Calculated properties

At the r²SCAN level, Sc₃Mg₂Zr (P4/mmm) shows a shear modulus of 33 GPa and a Young's modulus of 83 GPa.
According to r²SCAN, Sc2Mo (P4/nmm) has a shear modulus of 45 GPa and a Young's modulus of 115 GPa.
According to r²SCAN+rVV10, chalcopyrite BeSnAs₂ (I4̄2d) has a shear modulus of 47 GPa and a Young's modulus of 115 GPa.
At the r²SCAN level, B2 YCd shows a shear modulus of 32 GPa and a Young's modulus of 82 GPa.